Calculated properties

With PBEsol ΔSCF on r2SCAN+rVV10 geometries, we obtain for an F atom (in C4F4; bonded to C, and to Hf of the surface) of reacted hexafluorobutadiene (split into C4F4 (on Hf and O) and 2 × F (on Hf)) on clean (001)-oriented monoclinic HfO2 surface (surface coverage 0.95 nm⁻²) (remark: not checked against measurements; the surface is metastable, as it has a lower form; other products may be lower) a ΔEB(F 1s) relative to gas-phase C4F6, F bonded to C at 1.31 Å of -3.21 eV.